First-principles data

Formula; Symmetry; Functional; Remark; Result
WMoSi4; Cmmm; PBEsol; -; lowest optical phonon at the zone centre (negative if imaginary) 174.8 cm⁻¹
PtInGa; F-43m; PBE; -; lowest optical phonon at the zone centre (negative if imaginary) 124.5 cm⁻¹
HfZrN2; P-6m2; PBE; -; lowest optical phonon at the zone centre (negative if imaginary) 158.2 cm⁻¹
CoNiAl2; Pmc21; PBEsol; -; lowest optical phonon at the zone centre (negative if imaginary) 72.10 cm⁻¹
YNbO4; P21; PBE; -; "lowest optical phonon at the zone centre (negative if imaginary) 99.72 cm⁻¹; mean electronic relative permittivity 5.412"
Li4PCl; R-3m; PBEsol; doubtful; lowest optical phonon at the zone centre (negative if imaginary) 53.42 cm⁻¹
AuSn2Sb2; Aea2; SevenNet-l3i5 (machine-learned potential); -; lowest optical phonon at the zone centre (negative if imaginary) 15.81 cm⁻¹
CoPt2Ni3; C2/m; PET-OMat-S (machine-learned potential); -; lowest optical phonon at the zone centre (negative if imaginary) 77.58 cm⁻¹
Li3LaCSe; P3m1; SevenNet-0 (machine-learned potential); -; lowest optical phonon at the zone centre (negative if imaginary) 88.21 cm⁻¹
TaW2Si6; C2/m; PBEsol; -; lowest optical phonon at the zone centre (negative if imaginary) 128.9 cm⁻¹
InGaSSe; R3m; PBE+D3(BJ); -; lowest optical phonon at the zone centre (negative if imaginary) 48.94 cm⁻¹
CoCu2; C2/m; PET-OMat-S (machine-learned potential); -; lowest optical phonon at the zone centre (negative if imaginary) 120.6 cm⁻¹